First-principles data

crystalline Hf3WN4 on amorphous HfO2, with 7 O/nm² at the interface / r²SCAN (remark: a learned potential made the glass) / work function of the metal surface exposed by separating the interface 5.535 eV